Formula & Case & Theory & Remark & Log10 of the binding constant at 25 °C & Standard Gibbs energy of reaction at 25 °C [kJ/mol] \\
\hline
[Ru(H$_{2}$O)$_{6}$]²⁺ + C$_{3}$H$_{3}$N$_{2}$⁻ = [Ru(C$_{3}$H$_{4}$N$_{2}$)(OH)(H$_{2}$O)$_{4}$]⁺ + H$_{2}$O (aqueous) & ligand, in any protonation state: pyrazole & ωB97M-V/SMD//B3LYP-D4 with no outer waters & this method missed its lab check; the method's mean absolute error on like measurements is 8.1 log units & 17.9 & -102.4 \\